Calculated properties

ωB97M-V/C-PCM//B3LYP-D4 run on aqueous cleavage of the Si-C bond of SiF3-CH2F (a cluster model of a low-k film, as made or after a plasma) by HF2⁻, extra explicit waters: 3, etchant: 1 M, mechanism: associative (remark: this method missed its lab check) finished: ΔG(INT1, adduct) at 25 °C relative to separated reactants = -23.8 kJ mol⁻¹, free energy of the second transition state (Si–F bond formation and hydrogen transfer) with respect to the isolated reactants at 25 °C = -0.5 kJ mol⁻¹, G(INT2, adduct) − G(separated reactants) at 25 °C = -5.8 kJ mol⁻¹, Gibbs energy of the third transition state relative to the separated reactants (Si-C breaks and 2 H transfers, 25 °C) = 72.9 kJ/mol, Gibbs free energy change from the separated reactants to the product complex at 25 °C = -160.6 kJ mol⁻¹
ωB97M-V/C-PCM//B3LYP-D4 run on Si–O bond cleavage in SiF3-OSiF3 (a cluster model of SiO2) by HF2⁻ in aqueous solution, extra explicit waters: 3, etchant: 1 M, mechanism: associative (remark: this method missed its lab check) finished: ΔG(INT1, adduct) at 25 °C relative to separated reactants = -37.1 kJ mol⁻¹, free energy of the second transition state (Si–F bond formation and hydrogen transfer) with respect to the isolated reactants at 25 °C = -25.2 kJ mol⁻¹, G(INT2, adduct) − G(separated reactants) at 25 °C = -42.9 kJ mol⁻¹, Gibbs energy ΔG at 25 °C of transition state 3 (silicon–oxygen bond cleavage accompanied by hydrogen transfer) referenced to infinitely separated reactants = -39.7 kJ mol⁻¹, Gibbs free energy change from the separated reactants to the product complex at 25 °C = -63.5 kJ mol⁻¹
LC-ωPBE-D3(BJ)/SMD//B3LYP-D4 run on Si-N cleavage reaction in the SiN_x wet etch by aqueous H3PO4 (model cluster Si(NH2)F2-N(SiH3)2), extra explicit waters: 3, etchant: 1 M, mechanism: associative (remark: this method missed its lab check) finished: ΔG(INT1, adduct) at 25 °C relative to separated reactants = 20.8 kJ mol⁻¹
r²SCAN-D4/SMD//B3LYP-D4 run on aqueous cleavage of the Ge-O bond of Ge(GeH3)3-OH (a cluster model of germanium) by HF2⁻, extra explicit waters: 3, etchant: 1 M, mechanism: associative (remark: this method missed its lab check) finished: ΔG(INT1, adduct) at 25 °C relative to separated reactants = 39.2 kJ mol⁻¹, G(INT2, adduct) − G(separated reactants) at 25 °C = 25.4 kJ mol⁻¹
LC-ωPBE-D3(BJ)/SMD//B3LYP-D4 run on Si–Ge bond cleavage in SiF3-Ge(SiH3)3 (a cluster model of SiGe) by HF2⁻ in aqueous solution, extra explicit waters: 3, etchant: 1 M, mechanism: associative (remark: this method missed its lab check) finished: ΔG(INT1, adduct) at 25 °C relative to separated reactants = -14.5 kJ mol⁻¹, free energy of the second transition state (Si–F bond formation and hydrogen transfer) with respect to the isolated reactants at 25 °C = 12.1 kJ mol⁻¹, G(INT2, adduct) − G(separated reactants) at 25 °C = -7.4 kJ mol⁻¹, Gibbs energy ΔG of the Si–Ge bond-breaking transition state TS3 at 25 °C referenced to infinitely separated reactants = 22.5 kJ mol⁻¹, G_rel of intermediate 3 (bond cleaved, new substituent on the central atom, 25 °C, zero at isolated reactants) = 0.9 kJ mol⁻¹, G(TS4) − G(separated reactants) for H transfer at 25 °C = -3.2 kJ mol⁻¹
ωB97M-V/C-PCM//B3LYP-D4 run on aqueous cleavage of the Si-O bond of Si(OSiH3)2(CH3)-OSiH3 (a cluster model of a low-k organosilicate) by water (helped by F⁻), extra explicit waters: 3, etchant: 1 M, mechanism: associative (remark: this method missed its lab check) finished: ΔG(INT1, adduct) at 25 °C relative to separated reactants = 65.0 kJ mol⁻¹, ΔG‡ of TS2 (2 H transfers) measured from the separated reactants at 25 °C = 89.3 kJ mol⁻¹, G(INT2, adduct) − G(separated reactants) at 25 °C = 76.4 kJ mol⁻¹, Gibbs energy ΔG at 25 °C of transition state 3 (silicon–oxygen bond cleavage accompanied by hydrogen transfer) referenced to infinitely separated reactants = 79.2 kJ mol⁻¹
LC-ωPBE-D3(BJ)/SMD//B3LYP-D4 run on Si-N cleavage reaction in the SiN_x wet etch by aqueous H3PO4 (model cluster Si(NHSiH3)2(OH)-NHSiH3), extra explicit waters: 3, etchant: 1 M, mechanism: associative (remark: this method missed its lab check) finished: ΔG(INT1, adduct) at 25 °C relative to separated reactants = 5.0 kJ mol⁻¹, G(INT2, adduct) − G(separated reactants) at 25 °C = 0.3 kJ mol⁻¹, ΔG‡(TS2) with respect to the separated reactants for Si–N bond scission at 25 °C = 10.0 kJ mol⁻¹
r²SCAN-D4/SMD//B3LYP-D4 run on aqueous cleavage of the Si-O bond of Si(OSi(OH)3)(OH)2-OSi(OH)3 (a cluster model of SiO2) by HF2⁻, extra explicit waters: 3, etchant: 1 M, mechanism: associative (remark: this method missed its lab check) finished: ΔG(INT1, adduct) at 25 °C relative to separated reactants = 6.6 kJ mol⁻¹